First-principles data

According to DD-PBE0, interstitial H in amorphous InGaZnO4 of low density (4.75 g/cm³) (168-atom sample no. 1, Fermi level at the conduction band minimum, against ½H2) (remark: a learned potential made the glass; not checked against measurements) has a ΔE_f of the most stable configuration among the sites, q = +1 of -0.15 eV and a defect formation energy at the lowest-energy site (q = -1, only the hydride counted for q = -1) of -0.40 eV. According to PBEsol, cerium-doped o-HfO₂ (Pbcn), dopant content 9.38% of cation sites (relaxed lattice parameters and positions (zero stress), one Hf₂₉Ce₃O₆₄ SQS, no configurational averaging) has a minimum pseudocubic lattice parameter of 4.964 Å, an intermediate pseudocubic lattice constant of 5.220 Å and a longest edge of the pseudocubic cell of 5.693 Å.